Computed values

| Compound | Space group | Case | Theory | Remark | Result | lab value |
|---|---|---|---|---|---|---|
| tin disulfide (SnS<sub>2</sub>) | No. 122 | -1.2% equibiaxial strain in (001) | HSE06@PBE | - | calculated band gap E<sub>g</sub> 2.83 eV | unstrained SnS2 (berndtite, P-3m1): band gap = 2.1 eV |
| AlGaNP | No. 156 | - | SevenNet-l3i5 (machine-learned potential) | - | volume 15.8 Å^3/atom | - |
| ZrHfCN | No. 160 | -2.25% equibiaxial strain in (0001) | PBEsol | - | volume 11.7 Å^3/atom | - |
| cubic aluminum antimonide | - | - | GW (G₀W₀@PBE) | - | calculated E<sub>g</sub>^dir 2.015 eV | smallest direct gap = 2.22 eV (zincblende) |
| Sn<sub>8</sub>Ge<sub>7</sub>C | No. 216 | - | PET-OMat-S (machine-learned potential) | - | E<sub>f</sub> 0.20 eV per atom | - |
| hcp aluminum | No. 194 | - | r2SCAN | doubtful | mean Fermi velocity ⟨v<sub>F</sub>⟩ 15.36 10⁵ m/s | - |
| tetragonal barium titanate | No. 99 | +0.75% equibiaxial strain in (100) | rigid-ion Morse (force field) | doubtful | strain energy per atom 0.912 meV/atom; average in-plane stress (tensile positive) 1.507 GPa | - |
| B1 cadmium selenide | - | +3.6% [111] uniaxial strain | PBEsol | - | lowest zone-centre optic mode frequency (negative when imaginary) 98.54 cm^-1 | - |